DFT results

When C14H8O2 (P2_1/c) (at p = 0.5 GPa) is calculated with r2SCAN0, the calculated band gap is 4.05 eV.

We ran HSE06 on Sn4Pb2STe5 (P3m1) (+3% uniaxial strain along [11-20]) and found that its atomic volume is 32.3 Å³/atom.

When Fe2CdSi (P4/mmm) is calculated with r2SCAN (remark: doubtful: it relaxed to a cell whose proportions differ from the given one's by over 8%), the net magnetization is 1.08 μB/atom.

When CaCu4In (F-43m) is calculated with WC, the calculated band gap is 0.00 eV.